Calculated properties

At the HSE12 level, NbWMoSe₆ (Cm) ((010) biaxial strain, ε = -1%) shows a density of states within about 0.2 eV of the Fermi energy of 0.287 states/eV per atom.

According to WC, BaSr₄Ca₄ (I4/mmm) has a density of states within about 0.2 eV of the Fermi energy of 1.261 states/eV per atom.

At the GW (G0W0 from PBEsol) level, rock-salt VN (Fm-3m) (at 16 GPa) shows a density of states within about 0.2 eV of the Fermi energy of 0.791 states/eV per atom and a ⟨v_F⟩ of 4.618 10⁵ m/s.

At the r²SCAN level, AgZrNO (P4/mmm) (pressure: 10 GPa) shows a density of states within about 0.2 eV of the Fermi energy of 0.216 states/eV per atom and a ⟨v_F⟩ of 6.488 10⁵ m/s.

At the v2-sregTM level, PdNi₂Al (P4/mmm) shows a density of states within about 0.2 eV of the Fermi energy of 0.670 states/eV per atom, a ⟨v_F⟩ of 3.066 10⁵ m/s, a degree of spin polarisation around E_F of -61.31 % and a largest on-site spin moment of 0.380 μB.

According to HISS, ZrCo₃Al₂ (P4/mmm) has a density of states within about 0.2 eV of the Fermi energy of 0.285 states/eV per atom.

At the r²SCAN level, double perovskite Sr₂NiReO₆ shows a density of states within about 0.2 eV of the Fermi energy of 0.376 states/eV per atom and a degree of spin polarisation around E_F of 97.89 %.

According to r²SCAN, AuPd₃ (Cmmm) (pressure: 4.5 GPa) has a density of states within about 0.2 eV of the Fermi energy of 1.373 states/eV per atom and a ⟨v_F⟩ of 2.837 10⁵ m/s.